1. m-HfO₂(1̄11), clean surface, ligand transfer O* + NbCl5 → O-NbCl4* + Cl*, which hands Cl to a top Hf atom (originally bonded to 6 O), 1.31 nm² surface cell: r²SCAN+rVV10 q_Bader(Hf, reacting atom) at the TS 2.70 e, q_Bader(O, reacting atom) at the TS -1.14 e, q_Bader(Nb, reacting atom) at the TS 2.53 e, q_Bader(Cl, reacting atom) at the TS -0.68 e
2. amorphous SiO₂ with 4.1×10¹⁴ OH/cm², reaction O-H* + HfCl4 → O-HfCl3* + HCl (first ligand exchange), 1.45 nm² surface cell: r²SCAN+rVV10 (remark: one patch of a glass that a learned potential made; the reference surface relaxed to a lower form) Bader charge of reacting Hf (TS) 2.55 e, Bader charge of reacting Cl (TS) -0.51 e
3. β-Si₃N₄ (0001) surface with NH₂ and NH densities of 6.0 and 6.0 nm⁻², respectively, reaction N-Hf(NMe2)3* + N2H4 → N-Hf(NMe2)2(NHNH2)* + HNMe2 (co-reactant's ligand exchange; following N-H* + Hf(NMe2)4 → N-Hf(NMe2)3* + HNMe2; the grafted Hf is bonded to one NH and one NH2 of the surface), 1.50 nm² surface cell: r²SCAN+rVV10 Bader charge of reacting Hf (TS) 2.48 e, Bader charge of reacting H (TS) 0.49 e
4. bare tungsten(110), reaction HfCp(OMe)3 → Hf(C5H5)(OMe)2* + OMe* (HfCp(OMe)3 = (cyclopentadienyl)trimethoxohafnium) at a full inhibitor layer of bis(dimethylamino)dimethylsilane (bound by SiMe2(NMe2)2 → SiC4H12N* + C2H6N*; 1.3 per nm²), 1.48 nm² supercell: r²SCAN+rVV10 (remark: a spectator ligand has slipped on or left its metal; an unconfirmed saddle; the inhibitors move aside, over an unknown barrier) q_Bader of the reacting Hf atom at the transition state 2.33 e, q_Bader of the reacting O atom at the transition state -1.22 e
5. adsorbate-free TiN(100), reaction Hf(NMe2)3* → Hf(NMe2)2* + NMe2* (further dissociation; following Hf(NMe2)4 → Hf(NMe2)3* + NMe2*; the grafted Hf is bonded to one N of the surface), 1.16 nm² surface cell: r²SCAN+rVV10 (remark: its electronic state is in doubt) Bader charge of reacting Hf (TS) 1.69 e, Bader charge of reacting N (TS) -1.21 e
6. bare ruthenium(0001), reaction HfCl4 → HfCl3* + Cl* at a full inhibitor layer of 2,2,6,6-tetramethyl-3,5-heptanedione (enol) (bound by Hthd → C11H19O2* + ½ H2; 1.9 per nm²), less one molecule per cell,, 1.57 nm² supercell: r²SCAN+rVV10 q_Bader of the reacting Hf atom at the transition state 2.07 e, q_Bader of the reacting Cl atom at the transition state -0.57 e
7. HfF4(100) with one added HfF4 unit, ligand transfer F* + Al(CH3)3 → CH3* + AlF(CH3)2, which hands CH3 to the added Hf atom (originally bonded to 6 F), 1.52 nm² cell: r²SCAN+rVV10 q_Bader(Hf, reacting atom) at the TS 2.75 e, q_Bader(F, reacting atom) at the TS -0.76 e, q_Bader(Al, reacting atom) at the TS 2.40 e, q_Bader(C, reacting atom) at the TS -0.52 e
8. bare Pt(111), reaction Hf(NMe2)4 → Hf(NMe2)3* + NMe2* (dissociative adsorption), 1.07 nm² cell: r²SCAN+rVV10 (remark: crowded by its periodic images; its electronic state is in doubt; the saddle covers only a later part of the step) Bader charge of reacting Hf (TS) 2.31 e, Bader charge of reacting N (TS) -0.97 e